Compound & System & Functional & Remark & Result \\
\hline
N diffusion along the coincidence interface of Ru(0001) with β-Si3N4(0001) & domain-matched at 25:3 surface unit cells, 30° twist, Si₃N₄ carrying strains of 2.6% and 2.6% & r2SCAN & this method missed its lab check; an idealized interface & segregation energy referenced to the solute's lowest-energy site in bulk Ru (negative values favor segregation) -2.44 eV \\
Ni at the (20-21)[1-210] symmetric tilt grain boundary in hcp Ru & 1.39 solute atoms per nm² & PBEsol & the same calculation in r2SCAN missed its lab check & ΔE_seg of the lowest-energy segregation site vs. the most stable bulk Ru site (negative = favourable) -0.43 eV \\